{"compound": "NaCl-type CsF", "system": "(100)-oriented surface, CsF-terminated, with CsF beneath, from the bulk band edges", "method": "HSE", "E_vac − E_VBM [eV]": 6.86}
{"compound": "VNa3F6", "space_group": "P21/c, #14", "system": "(10-1)-oriented surface, F-terminated, with F beneath, from the bulk band edges", "method": "HSE", "E_vac − E_VBM [eV]": 6.80}
{"compound": "CdPb2O2Cl2", "space_group": "C2/m, #12", "system": "(001)-oriented surface, Cl-terminated, with Pb beneath, from the bulk band edges", "method": "r2SCAN+rVV10", "E_vac − E_VBM [eV]": 5.92}
{"compound": "LiSr2AlC4N8", "space_group": "C2/c, #15", "system": "(11-1)-oriented surface, terminated by 2 Sr, with N beneath, from the bulk band edges", "method": "HSE", "E_vac − E_VBM [eV]": 5.61}
{"compound": "ErLiSe2", "space_group": "R-3m, #166", "system": "(0001)-oriented surface, terminated by a half layer of Li, with Se beneath, from the bulk band edges", "method": "r²SCAN", "remark": "4f levels left out", "E_vac − E_VBM [eV]": 4.57}
{"compound": "MgCr2O4", "space_group": "Fd-3m", "system": "(110) surface, ending in half a plane of O over half a plane of Cr, half a plane of O and MgCrO2, from the bulk band edges", "method": "HSE", "E_vac − E_VBM [eV]": 6.75}
{"compound": "Al3TbCl12", "space_group": "P3112, #151", "system": "(10-10)-oriented surface, terminated by 2 Cl, with 2 Cl (out of TbCl2), 2 Al, 2 Cl, 2 Cl, 2 Cl and Tb2Cl6 beneath, from the bulk band edges", "method": "r2SCAN+rVV10", "remark": "4f levels left out", "E_vac − E_VBM [eV]": 8.70}
{"compound": "Zn2Ge3O8", "space_group": "P4332", "system": "(100) surface, ending in half a plane of Zn over Ge3O8, 2 Zn, Ge3O8, 2 Zn, Ge3O8, 2 Zn and Ge3O8, from the bulk band edges", "method": "HSE", "E_vac − E_VBM [eV]": 8.37}
{"compound": "FeSi-type OsSi", "system": "(111)-oriented surface, Os-terminated, with 3 Si beneath, from the bulk band edges", "method": "HSE", "E_vac − E_VBM [eV]": 4.94}
{"compound": "beta-Si3N4", "system": "(10-10)-oriented surface, Si-terminated, with N beneath, from the bulk band edges", "method": "HSE", "E_vac − E_VBM [eV]": 6.93}
{"compound": "MgHgCd2S4", "space_group": "I-42m", "system": "(110) surface, ending in MgHgS2 over Cd2S2, from the bulk band edges", "method": "HSE", "E_vac − E_VBM [eV]": 6.67}
{"compound": "WSe2", "space_group": "P63mc, #186", "system": "(0001)-oriented surface, Se-terminated, with W, Se and Se beneath, from the bulk band edges", "method": "HSE", "E_vac − E_VBM [eV]": 5.26, "expt.": "WSe2 (P63/mmc): ionisation energy = 5.3 eV ((0001) face, photoemission)"}
{"compound": "Al2GaCu3Se6", "space_group": "C2, #5", "system": "(001)-oriented surface, CuAlSe2-terminated, with CuGaSe2, CuAlSe2 and CuAlSe2 beneath, from the bulk band edges", "method": "HSE", "E_vac − E_VBM [eV]": 5.86}
{"compound": "V2CuSrO7", "space_group": "Pnma, #62", "system": "(101)-oriented surface, terminated by 2 O, with Cu (out of CuV), V (out of CuV), 2 O and 2 O beneath, from the bulk band edges", "method": "r²SCAN", "E_vac − E_VBM [eV]": 7.68}
{"compound": "Cr2Te4O11", "space_group": "P21/c", "system": "(001) surface, ending in O over O and Te, from the bulk band edges", "method": "r2SCAN+U", "E_vac − E_VBM [eV]": 6.06}
{"compound": "Cd2MgTe3", "space_group": "Cc, #9", "system": "(33-1)-oriented surface, Cd2MgTe3-terminated, with Cd2MgTe3 beneath, from the bulk band edges", "method": "HSE", "E_vac − E_VBM [eV]": 5.98}
{"compound": "YMnAlO5", "space_group": "Pbam", "system": "(010) surface, ending in half a plane of Y over half a plane of O, half a plane of O, half a plane of Y and Al, from the bulk band edges", "method": "r2SCAN+U", "E_vac − E_VBM [eV]": 5.84}
{"compound": "CuYCaSe2S", "space_group": "Cmcm, #63", "system": "(001)-oriented surface, terminated by a half layer of CaCuS, with Se beneath, from the bulk band edges", "method": "r²SCAN", "E_vac − E_VBM [eV]": 4.94}
{"compound": "CaFeO2", "space_group": "P-421m", "system": "(001) surface, ending in Ca over 2 O, from the bulk band edges", "method": "r2SCAN+U", "E_vac − E_VBM [eV]": 2.40}
{"compound": "CaVO3", "space_group": "P-1", "system": "(001) surface, ending in Ca over 3 O, from the bulk band edges", "method": "HSE", "E_vac − E_VBM [eV]": 4.01}
{"compound": "ZnSr2AsP", "space_group": "Cmc21, #36", "system": "(010)-oriented surface, Sr-terminated, with P beneath, from the bulk band edges", "method": "r2SCAN+rVV10", "E_vac − E_VBM [eV]": 2.58}
{"compound": "Li3AlH6", "space_group": "R-3", "system": "(21-34) surface, ending in Li2H3 over Li2Al2H6, from the bulk band edges", "method": "HSE", "E_vac − E_VBM [eV]": 5.73}
{"compound": "GdLa15O24", "space_group": "C2, #5", "system": "(001)-oriented surface, LaO2-terminated, with O beneath, from the bulk band edges", "method": "r²SCAN", "E_vac − E_VBM [eV]": 4.47}
{"compound": "GaNiTa", "space_group": "F-43m, #216", "system": "(100)-oriented surface, Ni-terminated, with TaGa beneath, from the bulk band edges", "method": "HSE", "E_vac − E_VBM [eV]": 4.81}